Calculated properties

- polar orthorhombic (Pca21) HfO2 with Ti on 12.5% of the cation sites, (001) film at -2% biaxial strain, one quasi-random Hf28Ti4O64 cell, uniform polarization reversal with the polar and spacer layers swapping roles: r2SCAN+rVV10 volume per cation site (at the transition state) 31.67 Å³, theoretical band gap (at the transition state) 3.4 eV
- antipolar Pbca phase of Hf0.5Zr0.5O2 with Y substituted on 12.5% of the cation sites and 3.12% of the O sites vacant for charge compensation, clamped to the polar phase's (111) plane at +2% biaxial strain, in its own lowest orientation, one quasi-random Hf14Zr14Y4O62 cell: r2SCAN+rVV10 volume per cation site 34.75 Å³, mean in-plane stress (positive if tensile) 5.4 GPa